| Formula | Space group | System | Theory | Remark | Result |
|---|---|---|---|---|---|
| Ti8V2CuSn6 | P-31m | - | DFT (PBE) | - | highest spin moment of any atom 0.340 μ_B |
| sodium lithium nickel oxide (NaLi₃Ni₄O₈) | C2/m | - | PBE+U | - | highest spin moment of any atom 1.750 μ_B |
| Ba2VNbO6 | P4/mmm | -0.75% uniaxial strain along [001] | MS2 | doubtful | highest spin moment of any atom 1.596 μ_B |
| lanthanum titanium aluminum oxide (LaTiAl₂O₆) | I4̄2m | - | SCAN | - | highest spin moment of any atom 0.907 μ_B |
| Zr2FeNi3 | R-3m | - | DFT (PBEsol) | doubtful | highest spin moment of any atom 1.209 μ_B |
| VCr₂As₂I₂ | C2/m | uniaxial strain ∥ [001]: +2.4% | DFT (PBE) | - | highest spin moment of any atom 3.708 μ_B |
| zirconium vanadium sulfide (ZrVS₄) | P6̄m2 | (0001) in-plane biaxial strain of -0.5% | HSE03 | - | highest spin moment of any atom 1.147 μ_B |
| molybdenum tin sulfide (MoSn₂S₆) | C2/m | - | HSE06 hybrid DFT | - | highest spin moment of any atom 1.711 μ_B |
| FeCuSeTe | Pmm2 | (001) in-plane biaxial strain of -0.8% | rev-vdW-DF2 | - | highest spin moment of any atom 2.809 μ_B; E_strain 0.741 meV per atom; average in-plane normal stress (+ tensile, − compressive) -0.553 GPa |
| vanadium monotelluride | Cmcm | - | HSE06 hybrid DFT | - | highest spin moment of any atom 2.385 μ_B |
| cesium dysprosium copper chloride (Cs₂DyCuCl₆) | Fm3̄m | - | HSE06 hybrid DFT | - | highest spin moment of any atom 4.906 μ_B |
| gadolinium yttrium oxide (Gd₃YO₆) | R3̄ | - | PBE+U | - | highest spin moment of any atom 6.840 μ_B |
| molybdenum vanadium telluride (MoVTe₄) | P6̄m2 | (0001) in-plane biaxial strain of -1.5% | r2SCAN meta-GGA | - | highest spin moment of any atom 1.179 μ_B |
| tungsten titanium vanadium oxide (WTiV₂O₈) | Cmmm | - | DFT-LDA | - | highest spin moment of any atom 1.117 μ_B |
| Mn₂LiGe₃O₉ | P1̄ | - | PBE+U | - | highest spin moment of any atom 4.620 μ_B |
| FeCo₂Ga₂ intermetallic | Pmma | - | DFT (PBE) | - | highest spin moment of any atom 2.490 μ_B |